First-principles data

crystal; symmetry; case; theory; remark; result
hydroxylated monoclinic HfO2(-111), with 2.3 terminal OH and 2.3 bridging OH per nm²; -; "reaction O-GaEt2* + H2O → O-GaEt(OH)* + C2H6 (co-reactant's ligand exchange; following O-H* + GaEt3 → O-GaEt2* + C2H6; the grafted Ga is bonded to one O and one OH of the surface), 1.31 nm² cell"; r2SCAN+rVV10; -; "zero-point correction to the adsorption energy before reaction 0.12 eV; zero-point correction to the reaction energy (from the separated reactants to the separated products) 0.09 eV"
Al,Gd-codoped t-Hf₀.₅Zr₀.₅O₂ (P42/nmc) with 3.12% Al and 3.12% Gd on the cation sublattice and 1.56% of O sites vacant for charge compensation; -; unstressed, disorder represented by a single Hf₁₅Zr₁₅AlGdO₆₃ quasirandom cell; r2SCAN; the same calculation in r2SCAN+rVV10 missed its lab check; energy relative to the polar Pca21 phase 13.9 meV per formula unit
isolated Ti adatom on Rh(111) under 3% biaxial compressive strain; -; -; PBEsol; -; "distance to the nearest Rh atom (at its lowest site) 2.29 Å; height above the clean surface's outermost atom (at its lowest site) 1.77 Å; Bader charge (at its lowest site) 1.16 e; magnitude of its Hirshfeld spin moment (at its lowest site) 0.00 μB; energy in the hcp hollow less that in the fcc hollow -0.162 eV"
bare Ir(111); -; ordered monolayer of the carboxylic acid C9H18O2 (R-COOH → RCOO* + ½ H2, R = octyl), 5.24 molecules per nm², 1 per cell; BEEF-vdW on rev-vdW-DF2 geometries; "not checked against measurements; a thicker slab probably binds a little more strongly"; reaction energy per molecule (from the uncoated surface and the gas, negative if favourable) -0.85 eV
the reaction CHCCHCHCO* → CHCHCCH* + CO* on Pt(111); -; -; r2SCAN+rVV10//rev-vdW-DF2; the same calculation in rev-vdW-DF2 missed its lab check; activation barrier from the adsorbed reactant 0.79 eV
bare cubic TaN(100), distorted; -; "O atom (bonded to C and Ti, and to Ta of the surface; one of 4 alike) of intact adsorbed Ti(OiPr)4, coverage 0.65 per nm²"; RPBE ΔSCF on r2SCAN+rVV10 geometries; "not checked against measurements; the thin slab distorts; the surface is metastable, as it has a lower form; the slab is probably too thin, so it may be 0.4 eV off; the hole is probably overscreened in this small cell"; core-level O 1s binding-energy shift (relative to O bonded to C and Ti in gaseous Ti(OiPr)4, after adding the adsorbate-free surface's work function) -0.91 eV
amorphous InGaZnO₄ bearing 6.9 OH groups per square nanometer; -; "O atom (in C2H7O3Sn; bonded to C and Sn, and to Zn of the surface; accepting an H bond from O) of the adsorbed product of the step O-Sn(OMe)3* + H2O → O-Sn(OH)(OMe)2* + MeOH (earlier: Sn(OMe)4 monomer binds at O-H and loses OMe as MeOH), surface coverage 0.86 nm⁻²"; r2SCAN ΔSCF on r2SCAN+rVV10 geometries; "not checked against measurements; one small patch, and a learned potential made the glass; the surface is metastable, as it has a lower form; the product may have lower forms"; "core-level O 1s binding-energy shift (relative to O bonded to C and Sn in gaseous Sn(OMe)4) -0.82 eV; initial-state part of the O 1s shift (relative to O bonded to C and Sn in gaseous Sn(OMe)4) 0.31 eV; final-state (screening) part of the O 1s shift (relative to O bonded to C and Sn in gaseous Sn(OMe)4) -1.13 eV"
an O vacancy with 2 N in place of 2 O beside it near the interface of amorphous SiO2 on amorphous InGaZnO4; -; 0.8 Å into the amorphous InGaZnO4 from interface 1; r2SCAN; "one site in one model; shallow levels aren't counted; involves a charge at which two N have bonded as N2 or its anion; includes a wider rearrangement of the stack; its depth differs with its charge"; stable charge with the Fermi level at the VBM of amorphous InGaZnO4 6 e
wurtzite ZnO; -; Ru replacing Zn, net spin moment: 4 μB for charge +2, 5 μB for charge +1, metastable defect configuration for charge +2; r2SCAN; "one vibration describes it poorly; such barriers missed their lab check, and real ones can be far lower"; classical capture barrier from the configuration-coordinate curves (hole capture at charge +1) 0.47 eV
a shorted capacitor of polar (Pca21) Hf0.5Zr0.5O2 (001) between W(110) electrodes; -; 8 cation planes thick, ordered alloy, bcc W strained to fit the film, abrupt single-domain model, polarization counted from cubic fluorite, with Ti in place of the metal of the electrode's first plane at its top interface, polarized away from the top interface; r2SCAN+rVV10; not checked against measurements; "out-of-plane zero-field polarization of the structure in the film's middle (counted from cubic fluorite) 62.3 μC/cm²; electric displacement field in the film's middle 64.7 μC/cm²; out-of-plane strain in the film's middle (relative to the bulk at the same in-plane lattice) -0.4 %; mean out-of-plane polar cation-anion offset in the bulk 0.29 Å"
SiH₃N(CH₃)₂ adsorbed on the Si-terminated C54-TiSi₂(111) surface precovered with 8.8 Si atoms/nm²; -; lateral cell area: 1.36 nm²; optB88-vdW//rev-vdW-DF2; "the same calculation in rev-vdW-DF2 missed its lab check on clean surfaces; an adsorbed state may be short-lived; it binds differently on the clean surface"; change in adsorption energy from the clean surface (positive if weaker) 0.06 eV
monoclinic ZrO₂; P2₁/c, #14; Ga replacing Zr neighboring Hf replacing Zr, 0 charge state, S = 1/2, symmetry close to C1; PBEsol on HSE06 geometries; a lower, rearranged state exists; "net spin on all the Ga atoms -0.01 electrons; net spin on all the Hf atoms 0.00 electrons; net spin on all the O atoms 1.04 electrons; net spin on all the Zr atoms -0.04 electrons"